First-principles data

DFT-r2SCAN predicts that a substitutional Cu impurity (Cu_Si) in diamond cubic Si (Fd3̄m, #227) (charge -1) (remark: rough, as its electronic state depends on the k-points; sensitive to a small gap between the defect's levels) has a bond-stretching force constant k between Cu and its nearest Si neighbor of 6.1 eV/Å², a Cu–Si stretching force constant for the 2nd to 3rd nearest Si atoms of 5.7 eV/Å² and a bond-stretching force constant k between Cu and its 4th closest Si atom of 5.1 eV/Å².